| compound | space group | case | method | remark | result |
|---|---|---|---|---|---|
| (11-20) KZnP surface | P6₃/mmc, hexagonal | 4.0 Å slab | LDA | - | surface energy per unit area 0.7 J/m² |
| RhMn₃Te₈ | R-3m, rhombohedral | nanosheet, 1-layer slab | r2SCAN+rVV10 | - | avg. NN distance r_NN 2.667 Å; thickness between the outermost atoms 3.133 Å; a 7.543 Å |
| La₂Ag₄InGa₃ | P-4m2, tetragonal | neutral point defect V_Ga (4-fold site), relative to the pure elements, supercell of 30 atoms | PET-OMat-S (machine-learned potential) | - | defect formation energy 1.3 eV |
| (100) TiNi₄Cu₃ surface | I4/mmm, tetragonal | 7.3 Å slab | EAM (force field) | - | surface energy per unit area 1.7 J/m² |
| VPt₃Te₈ | P-3m1, trigonal | neutral point defect v_Pt (site 2 of 2), 36-atom host supercell | vdW-DF-cx | - | density of states N(E) averaged over approximately E_F ± 0.4 eV 0.620 states/eV per atom; spin polarisation near the Fermi level 33.41 %; total magnetization of the cell 4.776 μ_B; maximum atom-resolved spin moment 1.809 μ_B |
| Ta₂NbMo₅ | I4/mmm, tetragonal | point defect Hf_Nb, site fraction 1/4 | r2SCAN | - | a 4.532 Å; unit-cell parameter c 12.81 Å; ⟨d_NN⟩ (dopant site, 8-fold coordination) 2.788 Å; relative variation of the volume per atom 0.417 % |
| Ba₂Rh₃IrSn₄ | P-4m2, tetragonal | - | r2SCAN+rVV10+SOC | - | density of states N(E) averaged over approximately E_F ± 0.4 eV 0.590 states/eV per atom |
| BaVN3 | Cmcm | (100) surface, 4.2 Å film | PBEsol | doubtful: the cells may differ in a second way, such as a distortion that only some of them made, so their differences needn't come from the stated change | surface energy per unit area 1.3 J/m² |
| (110) NaBaHgBi surface | F-43m, cubic | 11.3 Å slab | HSE06 | - | avg. NN distance r_NN 3.365 Å; slab thickness between the outermost nuclei 9.040 Å; minimum distance between any two atoms 3.208 Å |
| Np₄SO₃ | Pm-3m, cubic | - | r2SCAN | doubtful | E_form -2.4 eV/atom |
| Sc₂Ir | Fd-3m, cubic | point defect Co_Ir, site fraction 1/8 | HSE06 | - | substitutional energy 2.6 eV |
| (101) Zr₄RuRh surface | P4/mmm, tetragonal | 15.6 Å slab | r2SCAN | - | surface energy per unit area 2.0 J/m² |